DFT results

Within r2SCAN+rVV10, orthorhombic Ag2Hg3S4 (space group Pban) is found to have a total magnetic moment per atom of 0.0 Bohr magnetons per atom. orthorhombic Mn5P3 (space group Imm2) was studied in r²SCAN, where its total magnetic moment per atom equals 0.5 Bohr magnetons per atom.